Sr2Cr3As2O2 (C2), Te substituting for As, 1 in 8
functional: PBEsol
near-Fermi-level density of states (DOS, window half-width ≈ 0.4 eV): 0.479 states/eV per atom
degree of spin polarisation around EF: 35.81 %
net spin magnetization integrated over the cell: 13.64 μ_B
maximum local spin moment: 2.771 μ_B

Hg2SnSiP4 (Ama2, no. 40)
functional: r²SCAN
average volume per atom: 23.4 Å3/atom

YMn2GeSi(100) surface (I4mm, no. 107), thickness t = 5.8 Å
functional: HSE06
remark: doubtful: it includes the strain energy of another functional's geometry
surface energy per unit area: 1.60 J/m²

Rh2AgSn2(101) surface (P4/mbm, no. 127), thickness t = 11.4 Å
functional: PBEsol
surface energy per unit area: 1.39 J/m²

Ba2ScN4 (I4/mmm, no. 139)
functional: PBEsol
average volume per atom: 17.3 Å3/atom

Sr3Sc4O9 (R3, no. 146), Sn_{Sc} (site 2 of 4), on 1 of 8 sublattice sites
functional: LDA
remark: doubtful
net spin magnetization integrated over the cell: 0.064 μ_B
maximum local spin moment: 0.021 μ_B

MgHg4SeTe4 (Imm2)
functional: PBEsol
average volume per atom: 32.9 Å3/atom

Po2Bi2S (R-3m, no. 166), sheet, 2-layer
functional: HSE06+D3
electron affinity (EA): 4.34 eV